DFT results

## La$_6$Ba$_2$Te$_5$S$_3$ in Imm2, #44
PBEsol results
average distance d$_{avg}$ from S to the 6 nearest atoms: 3.097 Å

## Sn$_6$Se$_4$S in C2, #5
r2SCAN results
average distance d$_{avg}$ from S to the 6 nearest atoms: 2.959 Å
average distance d$_{avg}$ from Se to the 6 nearest atoms: 3.002 Å

## Sr$_4$SeSI$_4$ in C2/m, #12
r2SCAN+D3(BJ) results
average distance d$_{avg}$ from S to the 6 nearest atoms: 3.099 Å
average distance d$_{avg}$ from Se to the 6 nearest atoms: 3.146 Å

## Bi$_4$In$_8$Se$_3$S in C222, #21
r2SCAN results
average distance d$_{avg}$ from S to the 6 nearest atoms: 2.924 Å

## Li3Lu3Se5S in Cm
HSE06 results
average distance d$_{avg}$ from S to the 6 nearest atoms: 2.742 Å
average distance d$_{avg}$ from Se to the 6 nearest atoms: 2.802 Å

## Cd2Pb4Sn6Te10SeS in P1
PBEsol results
average distance d$_{avg}$ from S to the 6 nearest atoms: 2.936 Å

## Sc$_6$TeS$_4$ in C2/m, #12
r2SCAN results
average distance d$_{avg}$ from S to the 6 nearest atoms: 2.598 Å
average distance d$_{avg}$ from Te to the 6 nearest atoms: 2.910 Å

## PdLa$_4$PS$_2$ in P2/m, #10
r2SCAN results
average distance d$_{avg}$ from S to the 6 nearest atoms: 2.991 Å

## Mg$_2$Sn$_2$Pb$_4$Te$_7$S in P1, #1
HSE06 results
average distance d$_{avg}$ from S to the 6 nearest atoms: 2.987 Å

## Sc6S5 in C2/m
r2SCAN results
average distance d$_{avg}$ from S to the 6 nearest atoms: 2.569 Å

## Sn6S5 in C2/m
r2SCAN results
average distance d$_{avg}$ from S to the 6 nearest atoms: 2.924 Å

## Pb3SeSTe in C2/c
HSE06 results
average distance d$_{avg}$ from S to the 6 nearest atoms: 3.045 Å
average distance d$_{avg}$ from Se to the 6 nearest atoms: 3.108 Å

## Sr$_6$TeS$_4$Se in C2/m, #12
HSE06 results
average distance d$_{avg}$ from S to the 6 nearest atoms: 3.066 Å
average distance d$_{avg}$ from Te to the 6 nearest atoms: 3.215 Å

## Pb6Te3Se2S in Pmm2
HSE06 results
average distance d$_{avg}$ from S to the 6 nearest atoms: 3.091 Å

## Zr$_2$SeS in Pc, #7
r2SCAN results
average distance d$_{avg}$ from S to the 6 nearest atoms: 2.687 Å
average distance d$_{avg}$ from Se to the 6 nearest atoms: 2.703 Å

## CdPb$_4$TeS$_4$ in Immm, #71
HSE06 results
average distance d$_{avg}$ from S to the 6 nearest atoms: 2.973 Å